| Crystal | Symmetry | Case | experiment | Functional | Remark | Result |
|---|---|---|---|---|---|---|
| Be₂₃Si₃P₁₄ | Pm | - | - | HSE | - | computed bandgap 0.7 eV |
| Cu₃TaSe₃S | R3m | (10-11) slab | - | r²SCAN | may be polar | surface energy σ 0.7 J/m2 |
| LuMgTiH7 | P-1 | - | - | r2SCAN+rVV10 | - | atomic volume 8 Å^3/atom |
| Na2Mn3O4 | P-3m1 | - | - | r2SCAN+U | - | magnetic moment 0.0 Bohr magnetons per atom |
| ScTi2Mn | Cmcm | - | - | r²SCAN | - | atomic volume 19 Å^3/atom |
| beryllium boride (BeB₂) | F-43m | - | BeB2 (phase not stated): formation enthalpy -15.5 kcal/mol (298 K) | the RPA on formation and cohesion (on r2SCAN's orbitals) | - | formation energy E_f at the RPA level -0.01 eV atom⁻¹; E_coh (RPA) 4.81 eV atom⁻¹ |
| Mn₄O₅(OH)₃ | Cm | - | - | r2SCAN+U | - | bulk modulus K 134 GPa |
| Ir₂NbGa intermetallic | I4/mmm | - | - | r²SCAN | - | bulk modulus K 266 GPa |
| aluminum niobium molybdenum oxide (AlNbMoO₇) | P2₁3 | - | - | HSE06+D3 | - | magnetic moment 0.0 Bohr magnetons per atom |
| silver mercury indium telluride (AgHg₂InTe₄) | I-42m | (001) slab | - | r2SCAN+rVV10 | - | IP 5.2 eV |
| sodium lithium magnesium oxide (Na₂Li₄Mg₂O₅) | P4₂/mnm | - | - | r2SCAN+U | - | E_f -2.1 eV atom⁻¹ |
| sodium silver fluoride (NaAgF₂) | P3m1 | (11-20) slab | - | r²SCAN | - | IP 5.8 eV |
| Ti₉PbSi₂C₆ | R3m | - | - | r²SCAN | - | G-modulus 129.4 GPa; Young's modulus 313 GPa |
| Ni3Cu3Te | C2/m | - | - | PET-OMat, harmonic, on a structure that the potential relaxed and DFT didn't | - | lowest Γ-point optical phonon frequency from a machine-learned potential (negative if imaginary) 9 cm-1; MLIP highest zone-center phonon frequency without the non-analytical correction 274 cm-1; lowest cell-doubling zone-boundary phonon frequency (MLIP, imaginary modes shown as negative) 4 cm-1; largest imaginary phonon frequency from a machine-learning potential (given as negative, 0 if none) 0 cm-1; MLIP maximum phonon frequency 279 cm-1; first moment of the normalised phonon DOS from a machine-learned potential 170 cm-1 |
| Y₂NiIr intermetallic | P2₁/m | (100) slab, no spin | - | r²SCAN | - | surface energy σ 1.0 J/m2 |
| InGe₂Sb | I-42d | (114) slab | - | r2SCAN+rVV10 | - | surface energy σ 0.7 J/m2 |
| strontium lanthanum tungsten oxide (SrLa₂WO₇) | P2₁/c | - | - | HSE | - | magnetic moment 0.0 Bohr magnetons per atom |
| Nb28V2Si5 | C2/m | no spin | - | r²SCAN | - | atomic volume 17 Å^3/atom |
| FeCo₂Cu intermetallic | P4/nmm | - | - | r²SCAN | - | bulk modulus K 187 GPa |
| NiCu4P2 | Pbcm | - | - | r2SCAN+rVV10 | - | mass per unit volume 7.51 g cm⁻³; E_hull (compound itself excluded from the hull) 58 meV atom⁻¹; cohesive energy of the solid 4.21 eV atom⁻¹; DOS at the Fermi level 0.28 per eV per atom |
| gallium vanadium sulfide (Ga₂V₂S₅) | R-3m | - | - | HSE | - | computed minimum vertical gap between the valence and conduction bands 1.56 eV |
| potassium osmium niobium oxide (K₃OsNb₂O₉) | P4/mmm | - | - | r²SCAN | - | net magnetization per magnetic atom after relaxation of the spin directions 0.00 μB |
| titanium germanide (Ti₅Ge) | C2/m | - | - | r²SCAN | - | atomic volume 17 Å^3/atom |
| silver cadmium indium sulfide (AgCd₂InS₄) | Pmn2₁ | - | - | r2SCAN+rVV10 | - | E_f -0.7 eV atom⁻¹ |